At the r2SCAN level, an O atom (bonded to 2 In, 1 Ga and 1 Zn; 2.57 Å from the defect) at an O vacancy (charge +2; the missing O was bonded to 3 In; nearest metals In at 2.1 Å, In at 2.2 Å, In at 2.4 Å, Ga at 3.2 Å and In at 3.3 Å) in amorphous InGaZnO4 (remark: such values missed their lab check; a learned potential made the glass) shows an oxygen-17 quadrupolar coupling C_Q of -3.42 MHz and an electric-field-gradient (EFG) asymmetry η of 0.62. At the HSE06 on r²SCAN geometries level, an O atom (bonded to 4 In; 3.39 Å from the defect) at an O vacancy holding one H (charge +1; as H on metal; the missing O was bonded to 4 In; nearest metals In at 2.0 Å, In at 2.3 Å, In at 2.5 Å, In at 2.9 Å and Zn at 3.4 Å) in a-InZnO (In:Zn = 5:1) (remark: such values missed their lab check; a learned potential made the glass; the sign means little, as η is near 1) shows an oxygen-17 quadrupolar coupling C_Q of 1.44 MHz. At the LAK on r²SCAN geometries level, an O atom (bonded to 1 In and 1 Ga at 1.79 to 2.01 Å) in amorphous multicomponent oxide with In, Ga and Zn cations in a mole ratio of 2:3:1 (defect-free, quenched sample 6) (remark: such values missed their lab check; a learned potential made the glass) shows an oxygen-17 quadrupolar coupling C_Q of -5.87 MHz. At the LAK on r²SCAN geometries level, an O atom (bonded to 2 In and 2 Ga; 3.51 Å from the defect) at an O vacancy holding two H (charge +2; as one H on metal and a hydroxyl; the missing O was bonded to 1 In and 2 Ga; nearest metals Ga at 1.8 Å, Ga at 2.0 Å, In at 2.6 Å, In at 3.3 Å and In at 3.3 Å) in a-InGaO (In:Ga = 2:1) (remark: such values missed their lab check; a learned potential made the glass; includes a lasting rearrangement of the glass) shows an oxygen-17 quadrupolar coupling C_Q of 2.09 MHz.